DFT results

hexagonal Mg2Ru12P7 [P-6] by r2SCAN → CIE L* 78, CIELAB red-green coordinate a* 0.00, b* coordinate in CIELAB colour space -1, chroma C* 1